Computed values

## rocksalt AmP, neutral P vacancy, 32-atom cell
r2SCAN results
electronic density of states near the Fermi level (within about 0.4 eV): 2.034 states/eV per atom
spin polarisation in the vicinity of the Fermi level: 98.16 %
M_tot per cell: 99 μB
maximum local spin moment: 6.038 μB

## In4AlSb5 in I-4, neutral In interstitial, 40-atom cell
HSE06 results
remark: doubtful: the k-mesh, or the interpolation on it, may be too coarse
theoretical widest gap in the density of states around EF: 0.696 eV

## triclinic LiC₂HO₂(010) in P1̄, 9.4 Å film
HSE06 results
theoretical energy band gap: 4.71 eV

## La3BiS2 in P-3m1
PBEsol results
bulk elastic modulus: 74 GPa

## orthorhombic CdNaAs(010) in Pnma, 8.9 Å film
HSE06 results
ionization potential: 4.15 eV

## orthorhombic ZnBa₂Si₃ in Fmmm, neutral Ba vacancy (next to 8 Si and 4 Zn), 24-atom cell
PBEsol results
electronic density of states near the Fermi level (within about 0.4 eV): 0.351 states/eV per atom

## CuF3 in P6322, neutral Cu vacancy, 24-atom cell
r2SCAN+D3(BJ)-ATM results
remark: doubtful: the cells may be in different spin or electronic states, so their differences needn't come from the stated change
M_tot per cell: 1 μB

## tetragonal Ga₂Au₂Ba(100) in I4/mmm, 6.8 Å film
r2SCAN results
WF: 3.28 eV

## hexagonal Sn₃Ni₂(0001) in P6₃/mmc, 18.5 Å film
LDA results
WF: 4.19 eV

## tetragonal Rh₅Ti₄Mg(110) in P4/mmm, 8.8 Å film
r2SCAN+SOC results
theoretical energy band gap: 0.00 eV

## tetragonal Ru₂ZrSi₂(100) in I4/mmm, 4.1 Å film
HISS results
WF: 4.96 eV

## tetragonal Pt₄CaSi₂ in P4₂/mnm, neutral Si self-interstitial, 28-atom cell, from the pure elements
r2SCAN results
E_f: 1.88 eV

## hexagonal Zn₂CuIrBa₄ in P6̄m2
PBEsol results
remark: without LO-TO splitting
highest-frequency Γ mode without LO–TO splitting: 186 cm-1

## tetragonal TiAg₂Li₂S₄ in I4̄2m, Sb incorporated on the Ti sublattice, 1 in 4
vdW-DF-C09 results
remark: doubtful: it includes the strain energy of another functional's geometry
energy of substitution: 5.94 eV

## triclinic Mg₈C₈GeN₁₅ in P1, middle pair
HISS results
remark: doubtful: it includes the strain energy of another functional's geometry
pair interaction energy (negative = attractive): -3.224 eV

## Pb2CdSe2Te in P-3m1, (11-20) surface, 8.6 Å film
PBEsol results
electron affinity (EA): 3.88 eV

## trigonal MnSrTeO₆(112̄0) in P312, 5.1 Å film
HSE12 results
total magnetic moment per atom: 0.33 Bohr magnetons per atom

## tetragonal Pd₅Pt₄Ge₄(101) in I4/m, 3.7 Å film
HSE06 results
electronic density of states near the Fermi level (within about 0.2 eV): 0.376 states/eV per atom

## SrPt2As2 in P21/c, (001) surface, 13.3 Å film
mBEEF results
remark: doubtful: it includes the strain energy of another functional's geometry
surface energy: 0.65 J/m²

## corundum-type V₂O₃(101̄1), 7.9 Å film
r2SCAN results
remark: doubtful: the cells may be in different spin or electronic states, so their differences needn't come from the stated change
total magnetic moment per atom: 0.33 Bohr magnetons per atom

## tetragonal Zn₄Sc₅Mg in P4/mmm
r2SCAN+D3(BJ)-ATM results
electronic density of states near the Fermi level (within about 0.2 eV): 0.832 states/eV per atom

## tetragonal GaFe₅V₄(110) in P4/mmm, 8.0 Å film
r2SCAN results
remark: doubtful
surface energy: 2.07 J/m²

## LuInTe2 in Cm
HSE06 results
theoretical energy band gap: 0.52 eV

## cubic KH in Fm3̄m, neutral H self-interstitial, 32-atom cell
r2SCAN results
M_tot per cell: 1 μB
maximum local spin moment: 0.049 μB

## rhombohedral ScLiC₂O₆ in R3̄, neutral C vacancy, 30-atom cell
HSE06 results
theoretical widest gap in the density of states around EF: 2.752 eV
theoretical ε(lowest unoccupied) − ε(highest occupied): 2.675 eV
M_tot per cell: 2 μB
maximum local spin moment: 0.660 μB

## monoclinic W₂Nb₂S₅Se₃ in Pm, Te incorporated on the Se sublattice (site 1 of 3), 1 in 6
rVV10 results
energy of substitution: 0.85 eV

## delta′-Ti₂N(101), 7.4 Å film
HSE06 results
remark: doubtful: it includes the strain energy of another functional's geometry
surface energy: 2.67 J/m²

## D019 Ti3In in P63/mmc, Cd substituting for In, 1 in 6
optB88-vdW results
remark: doubtful: it includes the strain energy of another functional's geometry
energy of substitution: 0.71 eV

## tetragonal Sn₂CdBeAs₄ in I4̄2m, Li incorporated on the Be sublattice, 1 in 5
mBEEF results
remark: doubtful: it includes the strain energy of another functional's geometry
energy of substitution: 0.39 eV

## LiCrS2 in C2/m, neutral Cr-on-Li antisite, 32-atom cell
PBEsol results
average outward displacement of the defect's nearest neighbors: -0.047 angstrom
largest displacement magnitude among host-lattice atoms: 0.114 angstrom

## MgScAu2Si2 in P-6m2
r2SCAN+SOC results
formation energy: -0.65 eV atom⁻¹

## cubic W₅Ta₃ in Im3̄m, Nb incorporated on the Ta sublattice, 1 in 12
PBEsol results
electronic density of states near the Fermi level (within about 0.4 eV): 0.527 states/eV per atom